{"compound": "amorphous indium-gallium oxide (2:1 In:Ga)", "system": "O atom (bonded to 4 In; 3.74 Å from the defect) at interstitial H (charge +1; as a hydroxyl; nearest metals Ga at 2.4 Å, Ga at 2.4 Å, Ga at 2.4 Å, In at 2.8 Å and In at 2.9 Å)", "method": "HSE06 on r2SCAN geometries", "remark": "such values missed their lab check; a learned potential made the glass", "¹⁷O NMR quadrupolar coupling parameter C_Q [MHz]": -1.72}
{"compound": "amorphous In-Ga-Zn oxide (In:Ga:Zn = 1:4:1)", "system": "O atom (bonded to 1 In, 1 Ga and 1 Zn; 3.30 Å from the defect) at an O vacancy (charge 0; the missing O was bonded to 1 In and 2 Ga; nearest metals Ga at 1.8 Å, In at 1.8 Å, Ga at 2.6 Å, Ga at 3.3 Å and Ga at 3.3 Å)", "method": "LAK on r2SCAN geometries", "remark": "such values missed their lab check; a learned potential made the glass", "¹⁷O NMR quadrupolar coupling parameter C_Q [MHz]": 4.83}
{"compound": "amorphous Ga2O3", "system": "O atom (bonded to 3 Ga; 2.83 Å from the defect) at an O vacancy holding one H (charge +1; as H on metal; the missing O was bonded to 3 Ga; nearest metals Ga at 1.7 Å, Ga at 2.1 Å, Ga at 2.3 Å, Ga at 3.3 Å and Ga at 3.3 Å)", "method": "HSE06 on r2SCAN geometries", "remark": "such values missed their lab check; a learned potential made the glass", "¹⁷O NMR quadrupolar coupling parameter C_Q [MHz]": 6.33}
{"compound": "In-Ga-Zn oxide (amorphous, 3:2:1 metal atomic ratio)", "system": "O atom (bonded to 3 In; 2.36 Å from the defect) at interstitial H (charge -1; as a hydroxyl; nearest metals Ga at 2.4 Å, In at 2.5 Å, In at 2.8 Å, In at 3.0 Å and In at 3.6 Å)", "method": "HSE06 on r2SCAN geometries", "remark": "such values missed their lab check; a learned potential made the glass; it may ionize in a larger cell; metals trap two of the electrons, and in HSE06 such forms are almost never as stable as charge +1", "¹⁷O NMR quadrupolar coupling parameter C_Q [MHz]": 5.33}
{"compound": "amorphous gallium-zinc oxide (2:1 Ga:Zn)", "system": "O atom (bonded to 2 Ga and 2 Zn at 1.88 to 2.37 Å), undefected host, quenched structure no. 5", "method": "HSE06 on r2SCAN geometries", "remark": "such values missed their lab check; a learned potential made the glass", "¹⁷O NMR quadrupolar coupling parameter C_Q [MHz]": 6.10}
{"compound": "amorphous indium-zinc oxide (1:2 In:Zn)", "system": "O atom (bonded to 4 Zn; 3.32 Å from the defect) at interstitial H (charge -1; as a hydroxyl; nearest metals Zn at 2.3 Å, Zn at 2.4 Å, In at 2.8 Å, Zn at 3.0 Å and In at 3.0 Å)", "method": "LAK on r2SCAN geometries", "remark": "such values missed their lab check; a learned potential made the glass; it may ionize in a larger cell; metals trap two of the electrons, and in HSE06 such forms are almost never as stable as charge +1", "¹⁷O NMR quadrupolar coupling parameter C_Q [MHz]": 2.29}
{"compound": "amorphous indium-gallium oxide (1:2 In:Ga)", "system": "O atom (bonded to 2 In and 1 Ga at 1.84 to 2.27 Å), undefected host, quenched structure no. 7", "method": "r2SCAN", "remark": "such values missed their lab check; a learned potential made the glass", "¹⁷O NMR quadrupolar coupling parameter C_Q [MHz]": 4.95, "electric-field-gradient (EFG) asymmetry η": 0.56}
{"compound": "a-InGaZnO4 (low density, 5.53 g/cc)", "system": "O atom (bonded to 1 In, 1 Ga and 2 Zn; 3.72 Å from the defect) at an O vacancy holding one H (charge -1; as H on metal; the missing O was bonded to 1 Ga and 2 Zn; nearest metals Zn at 1.2 Å, Zn at 1.8 Å, Ga at 1.9 Å, Zn at 3.3 Å and Ga at 3.8 Å)", "method": "HSE06 on r2SCAN geometries", "remark": "such values missed their lab check; a learned potential made the glass; it may ionize in a larger cell; metals trap two of the electrons, and in HSE06 such forms are almost never as stable as charge +1", "¹⁷O NMR quadrupolar coupling parameter C_Q [MHz]": -3.12}
{"compound": "amorphous indium-gallium oxide (1:5 In:Ga)", "system": "O atom (bonded to 3 Ga; 2.97 Å from the defect) at an O vacancy with one H 2.8 Å away (charge -1; as H on metal; the missing O was bonded to 3 Ga; the metals nearest to the vacant site are Ga at 1.5 Å, Ga at 1.7 Å, Ga at 2.2 Å, Ga at 3.2 Å and Ga at 3.3 Å)", "method": "LAK on r2SCAN geometries", "remark": "such values missed their lab check; a learned potential made the glass; metals trap two of the electrons, and in HSE06 such forms are almost never as stable as charge +1", "¹⁷O NMR quadrupolar coupling parameter C_Q [MHz]": 4.48}
{"compound": "amorphous In-Ga-Zn oxide (In:Ga:Zn = 2:3:1)", "system": "O atom (bonded to 2 In, 1 Ga and 1 Zn; 3.13 Å from the defect) at interstitial H (charge +1; as a hydroxyl; nearest metals Ga at 2.4 Å, Ga at 2.5 Å, Ga at 3.2 Å, Ga at 3.2 Å and In at 3.5 Å)", "method": "LAK on r2SCAN geometries", "remark": "such values missed their lab check; a learned potential made the glass; includes a lasting rearrangement of the glass", "¹⁷O NMR quadrupolar coupling parameter C_Q [MHz]": -3.01}
{"compound": "amorphous indium-zinc oxide (2:1 In:Zn)", "system": "O atom (bonded to 1 In and 3 Zn at 1.96 to 2.12 Å) (the higher in coupling of 2 such), undefected host, quenched structure no. 7", "method": "HSE06 on r2SCAN geometries", "remark": "such values missed their lab check; a learned potential made the glass; the sign means little, as η is near 1", "¹⁷O NMR quadrupolar coupling parameter C_Q [MHz]": 2.56}
{"compound": "In-Ga-Zn oxide (amorphous, 5:1:6 metal atomic ratio)", "system": "O atom (bonded to 2 In and 2 Zn; 3.35 Å from the defect) at interstitial H (charge +1; as a hydroxyl; nearest metals Zn at 2.4 Å, Zn at 2.4 Å, In at 2.6 Å, Ga at 2.7 Å and In at 2.9 Å)", "method": "LAK on r2SCAN geometries", "remark": "such values missed their lab check; a learned potential made the glass", "¹⁷O NMR quadrupolar coupling parameter C_Q [MHz]": 2.83}
{"compound": "amorphous gallium-zinc oxide (1:1 Ga:Zn)", "system": "O atom (bonded to 2 Ga and 1 Zn; to 2 Ga and 2 Zn without the defect; 2.76 Å from the defect) at an O vacancy holding two H (charge +2; as one H on metal and a hydroxyl; the missing O was bonded to 2 Ga and 1 Zn; nearest metals Ga at 1.5 Å, Zn at 2.4 Å, Ga at 2.5 Å, Zn at 3.1 Å and Zn at 3.3 Å)", "method": "HSE06 on r2SCAN geometries", "remark": "such values missed their lab check; a learned potential made the glass", "¹⁷O NMR quadrupolar coupling parameter C_Q [MHz]": 4.78}
{"compound": "amorphous gallium-zinc oxide (1:2 Ga:Zn)", "system": "O atom (bonded to 5 Zn; to 4 Zn without the defect; 2.90 Å from the defect) at interstitial H (charge -1; as H on metal; nearest metals Zn at 1.6 Å, Zn at 2.0 Å, Zn at 2.4 Å, Ga at 2.5 Å and Ga at 2.9 Å)", "method": "HSE06 on r2SCAN geometries", "remark": "such values missed their lab check; a learned potential made the glass; usually not the lowest form at this charge; includes a lasting rearrangement of the glass", "¹⁷O NMR quadrupolar coupling parameter C_Q [MHz]": -1.10}
{"compound": "amorphous gallium-zinc oxide (5:1 Ga:Zn)", "system": "O atom (bonded to 3 Ga; 2.50 Å from the defect) at an O vacancy with one H 2.1 Å away (charge -1; as H on metal; the missing O was bonded to 3 Ga; the metals nearest to the vacant site are Ga at 1.5 Å, Ga at 1.6 Å, Ga at 2.1 Å, Ga at 3.2 Å and Zn at 3.3 Å)", "method": "HSE06 on r2SCAN geometries", "remark": "such values missed their lab check; a learned potential made the glass; metals trap two of the electrons", "¹⁷O NMR quadrupolar coupling parameter C_Q [MHz]": 5.37}